First-principles data

## Pt5IrGe3 [Amm2]
PET-OMat-S (machine-learned potential) results
ΔHf: -0.3 eV per atom

## hexagonal CoNiAl6 [No. 187]
MACE-MPA-0 (machine-learned potential) results
ΔHf: -0.4 eV per atom

## monoclinic Li2FeBr5 [No. 8]
MACE-MPA-0 (machine-learned potential) results
ΔHf: -1.1 eV per atom

## monoclinic YSc2InN4 [No. 8]
SOGGA11 results
ΔHf: -1.2 eV per atom

## orthorhombic Hg2SSe [No. 59]
DFT-r2SCAN results
remark: doubtful
ΔHf: -0.1 eV per atom

## orthorhombic VTiTaSi3 [No. 44]
PET-OMat-S (machine-learned potential) results
ΔHf: -0.2 eV per atom

## orthorhombic Au6GaBi [No. 25]
PET-MAD-S 1.6 (machine-learned potential) results
remark: doubtful: it relaxed to a cell whose proportions differ from the given one's by over 8%
ΔHf: 0.0 eV per atom

## CuAu2In2 [P-3m1]
DFT-PBEsol results
ΔHf: -0.1 eV per atom

## monoclinic MgHg2S3 [No. 9]
DFT-PBEsol results
remark: doubtful: it relaxed to a cell whose proportions differ from the given one's by over 8%
ΔHf: -0.6 eV per atom

## Cs2ScAgBr6 [Fm-3m]
PET-MAD-S 1.6 (machine-learned potential) results
ΔHf: -1.9 eV per atom

## Hg3SnSe2Br6 [C2/m]
DFT-r2SCAN results
ΔHf: -0.7 eV per atom

## YPtSiGe [Amm2]
DFT-PBEsol results
ΔHf: -0.9 eV per atom

## orthorhombic GdRhGa [No. 63]
DFT-PBEsol results
ΔHf: -0.8 eV per atom

## Ni2Se3 [Cmcm]
DFT (LDA) results
remark: doubtful: it includes the strain energy of another functional's geometry
ΔHf: -0.2 eV per atom

## tetragonal LaVSe4 [No. 88]
optPBE-vdW results
ΔHf: -1.1 eV per atom

## orthorhombic Mn2Mo2Cr3Ru [No. 47]
DFT-PBEsol results
remark: doubtful
ΔHf: 0.1 eV per atom

## tetragonal ScPt6Ga [No. 123]
optB88-vdW results
remark: doubtful: it includes the strain energy of another functional's geometry
ΔHf: -0.8 eV per atom

## tetragonal Al2SnTe [No. 122]
SevenNet-0 (machine-learned potential) results
ΔHf: -0.1 eV per atom

## hexagonal CdMoF6 [No. 194]
DFT-r2SCAN results
ΔHf: -2.3 eV per atom

## tetragonal KLiWO4 [No. 82]
RPA@r²SCAN results
remark: doubtful: it includes the strain energy of another functional's geometry
ΔHf: -2.3 eV per atom

## monoclinic NiGe [No. 12]
RPA@r²SCAN results
ΔHf: -0.1 eV per atom

## cubic CaHfPb2O6 [No. 216]
WC results
remark: doubtful: it includes the strain energy of another functional's geometry
ΔHf: -2.1 eV per atom

## rhombohedral PtP [No. 166]
rev-vdW-DF2 results
ΔHf: -0.3 eV per atom

## TaGe2 [I4/mmm]
DFT-r2SCAN results
ΔHf: -0.1 eV per atom